Computed values

DFT (r2SCAN) run on amorphous Ga-Zn oxide (Ga:Zn = 1:2), Zn atom (neighbours O at 1.90, 1.96 and 2.05 Å; H at 1.68 Å; nearest metal Zn at 2.79 Å; 1.68 Å from the defect) at an O vacancy holding two H (charge +2; as one H on metal and a hydroxyl; the missing O was bonded to 4 Zn; nearest metals Zn at 1.8 Å, Zn at 1.9 Å, Zn at 2.1 Å, Zn at 2.4 Å and Zn at 3.4 Å) (remark: such values missed their lab check; a learned potential made the glass; the sign means little, as η is near 1) finished: quadrupole coupling C_Q of ⁶⁷Zn = -16.8 MHz, field-gradient asymmetry η = 0.95
LAK on r2SCAN geometries run on a-GaZnO (Ga:Zn = 1:5), Zn atom (bonded to 4 O; 3.96 Å from the defect) at an O vacancy (charge 0; the missing O was bonded to 1 Ga and 2 Zn; nearest metals Zn at 1.6 Å, Zn at 1.6 Å, Ga at 2.4 Å, Zn at 2.7 Å and Zn at 2.8 Å) (remark: such values missed their lab check; a learned potential made the glass) finished: quadrupole coupling C_Q of ⁶⁷Zn = 23.2 MHz